Calculated properties

When an F atom (in F5W; bonded to W, and to W of the surface; one of 4 alike) of the adsorbed product of the step WF6 → WF5* + F* on bare W(110) (coverage 0.88 per nm²) is calculated with RPBE ΔSCF on r²SCAN+rVV10 geometries (remark: not checked against measurements; the product may have lower forms), the F 1s binding energy shift relative to F bonded to W in gas-phase WF6 (work function of the adsorbate-free surface added) is -3.97 eV.
We ran DFT (r2SCAN) on Va(Ga) in monoclinic gallium oxide (4-coordinate Ga site, mean Ga–O bond length 1.84 Å, spin-only moments 2 μB (charge +1) and 1 μB (charge 0)) (remark: the same atoms are lower as another defect; one charge is never the lowest (negative U); the spin is unsure; such energies were too low in their lab check) and found that its vertical emission energy for radiative capture of an electron by the defect in charge state +1 is 1.18 eV.
When a Ga(i)-P(N) pair in wurtzite gallium nitride (charge state +3) is calculated with DFT (r2SCAN), the Bader charge on a single Ga atom at 3.0 Å from the defect centre, the higher of 2 distinct values there is 1.58 e, the N Bader charge (one atom, 3.1 Å from the defect center) is -1.63 e, the Ga Bader charge (one atom, 3.3 Å from the defect center) is 1.50 e, the Ga Bader charge averaged over 2 atoms located 3.6 Å from the center of the defect is 1.59 e and the N Bader charge (one atom, 4.5 Å from the defect center) is -1.59 e.
We ran DD-r²SCAN on As(O) in monoclinic hafnium oxide (space group P21/c) (3-coordinate O site, mean O–Hf bond length 2.08 Å, spin-only moments 0 μB (charge +1) and 1 μB (charge 0)) (remark: it has rearranged away from the named sites; a lower electronic state was found; one charge is never the lowest (negative U); from an extrapolated curve; such barriers missed their lab check, and real ones can be far lower) and found that its electron capture barrier Eb (classical, CCD, initial charge state q = +1) is 0.14 eV.
We ran PBEsol ΔSCF on r²SCAN+rVV10 geometries on a Ge atom (in GeH2; bonded to 2 H, and to O and Si of the surface) of reacted GeH2 (turned into GeH3O (with OH from the slab, on Si)) on α-cristobalite SiO2(101) surface with 4.9 single silanol groups per nm² (surface coverage 0.61 nm⁻²) (remark: not checked against measurements; a 3p hole stands in for the 3d one; other products may be lower) and found that its Ge 3d5/2 BE shift from Ge with 2 bonded H neighbors in GeH2 vapor is -1.26 eV.
We ran PBE0-D3(BJ) on the gas-phase reaction Hf(MeCp)(NMe2)3 → Hf(MeCp)H(NMe2)2 + MeN=CH2 and found that its absolute wavenumber of the transition state's imaginary normal mode is 160 cm^-1, its dTS(C-H), breaking bond is 2.215 angstrom, its dTS(Hf-N), breaking bond is 2.610 angstrom and its internuclear distance of the partially formed Hf-H bond in the activated complex is 1.919 angstrom.
When a pair of neutral Al and Y atoms in vacuum (lowest potential curve found, separated-atom asymptote set to zero) is calculated with scalar-relativistic CCSD(T) (remark: not checked against measurements), the interatomic potential at 2 Å is 2.258 eV and the interatomic potential at 2.2 Å is 0.613 eV.
We ran DFT (r2SCAN) on interstitial F at the Σ9 (221)[1-10] symmetric tilt grain boundary in fluorite CoSi2 (2.36 solute atoms/nm²) (remark: the solute changed the boundary's structure) and found that its shortest fluorine-silicon distance is 1.67 angstrom, its shortest fluorine-cobalt distance is 2.16 angstrom, its Bader charge on the fluorine solute is -0.92 e and its normal expansion relative to the clean grain boundary is 0.14 angstrom.
We ran r²SCAN+rVV10 on the reaction Hf(OtBu)4 → C16H35HfO4* + H* (by C-H scission; Hf(OtBu)4 = tetrakis(tert-butoxo)hafnium) at a full inhibitor layer of 3-hexyne (bound by hexyne → C6H9* + ½ H2; 2.7 per nm²), less one molecule per cell, on clean copper (111) surface (cell footprint 1.48 nm²) (remark: not checked against measurements; the inhibitors move aside, over an unknown barrier) and found that its ETS − E(separated reactants) is 0.76 eV, its transition-state energy relative to the adsorbed state is 1.80 eV, its shift of the transition-state energy by the inhibitor, inhibited less uninhibited surface, each at its best site is 1.10 eV and its reaction energy from the separated reactants to the adsorbed products is -0.26 eV.
We ran DFT (r2SCAN) on tetragonal (P42/nmc) ZrO2 with Ce on 6.25% of the cation sites (clamped to the polar phase's (111) plane at -1% biaxial strain, in its own lowest orientation, one quasi-random Zr30Ce2O64 cell) (remark: not checked against measurements) and found that its computed VBM–CBM gap (counting any defect levels) is 2.7 eV.
We ran r²SCAN ΔSCF on r²SCAN+rVV10 geometries on a Cl atom (bonded to Si, and to Ru of the surface) of intact adsorbed SiMe3Cl on Ru(0001)-(2×2) with 0.25 ML of O in hcp sites (surface coverage 0.99 nm⁻²) (remark: its lab check passed, but had no case like this; at best metastable, as a reacted form is lower) and found that its EB(Cl 2p3/2) (EF = 0, calibrated to one experimental line) is 199.59 eV.
When the Si(SiH3)(OH)2-H + CH3COOOH reaction (Si-H oxidation in water, cluster model of Si) (extra explicit H2O: 3, etchant: 1 mol/L, reaction type: multistep oxidation) is calculated with ωB97M-V/C-PCM//B3LYP-D4 (remark: this method missed its lab check), the Gibbs free energy barrier at 25 °C (largest rise from the reactants or any preceding minimum) is 108.8 kJ mol⁻¹ and the log10 of the per-bond transition state theory rate in s⁻¹ at 25 °C in 1 M etchant is -6.3.
We ran RPBE//rev-vdW-DF2 on PF3 on the Co/Si-terminated (100) surface of CoSi (remark: the same calculation in rev-vdW-DF2 missed its lab check on binding energies) and found that its free energy of adsorption with harmonic vibrational contributions at 200 °C and 10 Pa is -0.01 eV, its free energy of adsorption with harmonic vibrational contributions at 300 °C and 10 Pa is 0.24 eV and its free energy of adsorption with harmonic vibrational contributions at 400 °C and 10 Pa is 0.48 eV.
We ran RPBE//rev-vdW-DF2 on SiBr2Cl2 adsorbed on Si/Ti-terminated C54-TiSi2(131) (axes a < b < c) (remark: the same calculation in rev-vdW-DF2 missed its lab check; some starts fell apart, so it may be short-lived) and found that its adsorption energy, with more negative values meaning stronger binding is 0.18 eV and its formation energy (gas-phase reference states: HCl, SiH4, HBr, H2) is -2.50 eV.
We ran r²SCAN+rVV10 on one H2 molecule in a-TiSi2O6 (diffusion bottleneck of a single cell, in an Ti3Si3O6 ring, centered 2.16 Å from the closest atom of the guest-free glass, closest contact d(H–O) = 2.19 Å) (remark: a learned potential made the glass) and found that its site-to-site jump distance across the barrier is 6.2 angstrom, its max. net displacement of a matrix atom in the diffusion jump is 0.0 angstrom, its single-jump Ea from the less stable side (coarser settings) is 0.50 eV and its Em of that single hop from its lower-energy site (coarser settings) is 0.55 eV.
We ran PBEsol (partly with r²SCAN force constants) + T-matrix and Boltzmann transport on Ga(Si) in diamond cubic silicon (charge state -1, free-carrier scattering neglected, defect concentration 1 × 10²⁰ cm⁻³, T = 300 K, RTA) (remark: the same calculation in r2SCAN missed its lab check on dopants that give free carriers) and found that its upper cutoff frequency for 50% of the cumulative phonon thermal conductivity is 1.6 THz and its phonon mean free path Λ corresponding to a normalized cumulative thermal conductivity of 50% is 1400 nm.